DFT results

At the GGA-PBEsol level, the neutral Al_i defect in tetragonal InGa5Al2N8 [P-42m, #111] (32-atom cell, chemical potentials of the pure elements) shows an E_form of 5.83 eV.